Calculated properties

trirutile Li₂TiF₆ (-1.5% uniaxial strain along [100]) was studied in PBE, where its energy relative to the unstrained cell equals 0.467 meV/atom and its uniaxial stress, positive in tension equals -0.908 GPa.
Within SevenNet-l3i5 (machine-learned potential), the palladium nickel silicide PdNiSi (P3m1) (+1.5% uniaxial strain along [1-100]) is found to have an energy relative to the unstrained cell of 0.462 meV/atom and a uniaxial stress, positive in tension of 0.661 GPa.